Computed values

HSEsol predicts that epsilon-Cu3Sn (Pmmn) has a theoretical band gap E_g of 0.00 eV. In experiments on Cu3Sn (phase not stated), the band gap is 0 eV (a metal, no gap). r²SCAN predicts that the (100) SrAu2Ag2 surface (I4/mmm, No. 139) (8.3 Å thick film) has a surface energy γ of 0.89 J/m^2. HSE12s gives YbBr2 (Pbcn, No. 60) a theoretical band gap E_g of 4.05 eV. PBEsol gives a (100)-oriented slab of BaAl2S4 (~8 Å thick, indexed on the ordered crystal's axes, outermost S replaced by O) a theoretical smallest valence-to-conduction band gap at the same k-point of 3.161 eV. vdW-DF-cx gives Ge2SbTe3 (P21/m, No. 11) (remark: doubtful: it includes the strain energy of another functional's geometry) a formation energy from the elements of 0.00 eV atom⁻¹. HSE12s gives CdHg4Se2Te3 (R3m, No. 160) a theoretical band gap E_g of 0.00 eV. AM05 gives the (100) MgVGe surface (P4/nmm, No. 129) (5.7 Å thick film) an electron work function of 3.78 eV. r²SCAN predicts that Cl substituting for Se (site 1 of 2) in Cu3PSSe3 (Cm) (1 in 12) has a substitution energy E_sub of -0.31 eV. r²SCAN gives Co substituting for Mg in MgO (Fm-3m) (1 in 27) (remark: doubtful: the run may have ended in a false, metastable or unconverged electronic or spin state) a substitution energy E_sub of 4.32 eV. HSE06 predicts that Rh_W in WAl12 (Im-3, No. 204) (substituted fraction x = 1/4) (remark: doubtful) has a substitution energy E_sub of -2.09 eV. HSE06 predicts that the (110) Ta5W4Al surface (P4/mmm, No. 123) (4.6 Å thick film) has an electron work function of 4.85 eV. PBEsol predicts that RbNaTeBr6 (P312) has a VRH shear modulus G of 2.81 GPa, a polycrystalline Young's modulus (Hill) of 7.61 GPa, an elastic constant C11 of 15.52 GPa, an elastic constant C12 of 10.08 GPa and an elastic constant C13 of 6.84 GPa.